Calculated properties

1. ordered ZnTe$_{0.75}$Se$_{0.25}$ [R3m]: DFT (r2SCAN) lattice thermal conductivity in its best direction at 300 K by the Boltzmann equation in r2SCAN 10.22 W/(m K)
2. α-PrB$_{3}$O$_{6}$: r²SCAN+rVV10 lattice thermal conductivity in its best direction at 300 K by the Boltzmann equation in r2SCAN 11.03 W/(m K)
3. lead yttrium telluride PbY$_{2}$Te$_{4}$ [P2/m]: DFT (r2SCAN) lattice thermal conductivity in its best direction at 300 K by the Boltzmann equation in r2SCAN 1.46 W/(m K), rise in the lattice thermal conductivity in r2SCAN at 300 K with one isotope of each element 0.32 %
4. ordered ZnTe$_{0.5}$Se$_{0.5}$ [P-4m2]: DFT (r2SCAN) lattice thermal conductivity in its best direction at 300 K by the Boltzmann equation in r2SCAN 12.91 W/(m K), rise in the lattice thermal conductivity in r2SCAN at 300 K with one isotope of each element 4.1 %
5. barium scandium oxide Ba$_{2}$Sc$_{2}$O$_{5}$ [Pbam]: DFT (r2SCAN) lattice thermal conductivity in its best direction at 300 K by the Boltzmann equation in r2SCAN 4.75 W/(m K)
6. krieselite (Al$_{2}$GeO$_{4}$F$_{2}$): DFT (r2SCAN) lattice thermal conductivity in its best direction at 300 K by the Boltzmann equation in r2SCAN 22.31 W/(m K)
7. Ti$_{3}$O$_{3}$N$_{2}$ [Cmcm]: DFT (r2SCAN) lattice thermal conductivity in its best direction at 300 K by the Boltzmann equation in r2SCAN 10.77 W/(m K)
8. Hf3SnO8 [P1], temperature: 300: DFT (r2SCAN) lattice thermal conductivity in its best direction at 300 K by the Boltzmann equation in r2SCAN 7.43 W/(m K), mean lattice thermal conductivity with one isotope of each element at 300 K by the Boltzmann equation in r2SCAN 6.88 W/(m K), share of the heat-carrying phonons' scattering that is by four-phonon collisions at 300 K by the Boltzmann equation in r2SCAN 4.0 %, free path beyond which half of the heat is carried at 300 K by the Boltzmann equation in r2SCAN 44.5 nm, lattice thermal conductivity along a at 300 K by the Boltzmann equation in r2SCAN 7.31 W/(m K), lattice thermal conductivity along b at 300 K by the Boltzmann equation in r2SCAN 5.99 W/(m K)
9. CaSiTeO$_{6}$ [P312]: DFT (r2SCAN) lattice thermal conductivity in its best direction at 300 K by the Boltzmann equation in r2SCAN 17.38 W/(m K), rise in the lattice thermal conductivity in r2SCAN at 300 K with one isotope of each element 2.31 %
10. SrTi(BO$_{3}$)$_{2}$ [R-3]: DFT (r2SCAN) lattice thermal conductivity in its best direction at 300 K by the Boltzmann equation in r2SCAN 6.53 W/(m K)
11. potassium lithium telluride KLiTe [P4/nmm]: r²SCAN+rVV10 lattice thermal conductivity in its best direction at 300 K by the Boltzmann equation in r2SCAN 3.39 W/(m K)
12. CuIn$_{3}$P$_{2}$S$_{2}$ [P-4m2]: DFT (r2SCAN) lattice thermal conductivity in its best direction at 300 K by the Boltzmann equation in r2SCAN 8.78 W/(m K)
13. rubidium copper tantalum telluride RbCu$_{2}$TaTe$_{4}$ [Ama2]: DFT (r2SCAN) lattice thermal conductivity in its best direction at 300 K by the Boltzmann equation in r2SCAN 0.48 W/(m K)
14. half-Heusler ThPtSn: r²SCAN+rVV10 lattice thermal conductivity in its best direction at 300 K by the Boltzmann equation in r2SCAN 4.46 W/(m K)
15. Ca2ZnSe2S [Cmc21]: DFT (r2SCAN) lattice thermal conductivity in its best direction at 300 K by the Boltzmann equation in r2SCAN 2.23 W/(m K)
16. lanthanum tungsten oxide La$_{6}$WO$_{12}$ [R-3]: DFT (r2SCAN) lattice thermal conductivity in its best direction at 300 K by the Boltzmann equation in r2SCAN 4.01 W/(m K)